DFT results

formula; case; method; remark; result
SiH₃SiH₂(ads) on the mixed Mo–Si termination of tetragonal MoSi₂(110); -; RPBE//rev-vdW-DF2; "the same calculation in rev-vdW-DF2 missed its lab check; an adsorbate has partly split"; ΔE_form (ref. SiH₄(g) and H₂(g)) -1.14 eV
cyclo[C(CH2CH3)CH2CH2CH2CH2] adsorbed on Ni/Si-terminated NiSi(010) (axes b < a < c); -; r2SCAN+rVV10//rev-vdW-DF2; the same calculation in rev-vdW-DF2 missed its lab check; ΔE_form (ref. CH₄(g) and H₂(g)) 4.60 eV
Cl_O in amorphous In-Ga oxide (In:Ga = 1:2); at an O site originally bonded to Ga at 1.79 Å, Ga at 1.83 Å, Fermi level at the conduction band minimum, against ½Cl2 and ½O2; DD-PBE0; "a learned potential made the glass; not checked against measurements; one site in one model"; "formation energy of the defect in the +1 charge state 3.13 eV; formation energy of the defect in the -1 charge state 2.59 eV"
interstitial Cl in amorphous InGaZnO4; at a site where it rests at charge -1 as a chloride ion, with Cl bonded to Zn at 2.35 Å, Ga at 2.58 Å, In at 2.93 Å, In at 2.98 Å, Fermi level at the conduction band minimum, against ½Cl2; HSE06; "a learned potential made the glass; not checked against measurements; one site in one model"; formation energy of the defect in the -1 charge state -0.28 eV
cyclo[CH(Si)CHCHCHCH] adsorbed on Si-terminated NbSi2(10-12); -; optB88-vdW//rev-vdW-DF2; the same calculation in rev-vdW-DF2 missed its lab check; E_form (ref. SiH₄(g), CH₄(g), H₂(g)) 4.69 eV
Ru(C₂H₅)(CO) on Ru(101̄1); -; rev-vdW-DF2; this method missed its lab check; formation energy ΔEf with respect to solid ruthenium and gaseous CH₄, H₂O and H₂ 2.13 eV
CH₂CH₂CHCHCH ring adsorbed on Co/Si-terminated CoSi(100); -; r2SCAN+rVV10//rev-vdW-DF2; "the same calculation in rev-vdW-DF2 missed its lab check; the slab's lower magnetic state isn't used"; ΔE_form (ref. CH₄(g) and H₂(g)) 4.31 eV
O interstitial in amorphous In-Zn-O (In:Zn = 5:1); at a site where it rests at charge 0 as a peroxide ion, with O bonded to In at 2.26 Å, In at 2.33 Å, and O bonded to Zn at 2.06 Å, In at 2.29 Å, In at 2.36 Å, Fermi level at the conduction band minimum, against ½O2; HSE06; "a learned potential made the glass; not checked against measurements, and a related check on crystals missed; a single hole may be bound too weakly; one site in one model"; formation energy of the defect in the -1 charge state 0.32 eV
CH₂CHCHC on Ir(211); -; optB88-vdW//rev-vdW-DF2; the same calculation in rev-vdW-DF2 missed its lab check; ΔE_form (ref. CH₄(g) and H₂(g)) 2.74 eV
Ta(HBr)NBr₂* on the N-terminated ε-TaN(101̄1) surface; -; r2SCAN+rVV10//rev-vdW-DF2; "the same calculation in rev-vdW-DF2 missed its lab check; some starts fell apart, so it may be short-lived"; formation energy ΔEf with respect to solid tantalum and gaseous HBr, NH₃ and H₂ -6.07 eV
V_O-2H complex in a-GaZnO with Ga:Zn = 2:1; mean over 3 sites with 3 Ga around the site, Fermi level at the conduction band minimum, against ½O2 and ½H2; HSE06; "a learned potential made the glass; not checked against measurements"; formation energy of the defect in the 0 charge state 4.24 eV
N_O in amorphous In-Ga-Zn-O (In:Ga:Zn = 1:1:4); mean over sites, Fermi level at the conduction band minimum, against ½N2 and ½O2; HSE06; "a learned potential made the glass; not checked against measurements, and a related check on crystals missed; a single hole may be bound too weakly"; formation energy of the defect in the 0 charge state 4.65 eV
CH3C(CH3)CH3 adsorbed on N/Ti-terminated TiN(100); -; optB88-vdW//rev-vdW-DF2; the same calculation in rev-vdW-DF2 missed its lab check; ΔE_form (ref. CH₄(g) and H₂(g)) 2.16 eV
SiBrCH₃(ads) on Si-terminated TiSi₂(111), C54 phase; -; r2SCAN+rVV10//rev-vdW-DF2; the same calculation in rev-vdW-DF2 missed its lab check; formation energy referenced to gas-phase CH₄, SiH₄, HBr and H₂ -1.17 eV
CH₃N(C)CHCH₂N(CH₂)CH₂ adsorbed on the Al/Co-terminated CoAl(110) surface; -; optB88-vdW//rev-vdW-DF2; the same calculation in rev-vdW-DF2 missed its lab check; E_form (ref. CH₄(g), NH₃(g), H₂(g)) 6.28 eV
Al(N(CH₃)₂)Cl on the Al-terminated Al₃Ta(110) surface; -; optB88-vdW//rev-vdW-DF2; the same calculation in rev-vdW-DF2 missed its lab check; reaction energy of formation from solid aluminum and the gases CH₄, NH₃, HCl and H₂ -1.36 eV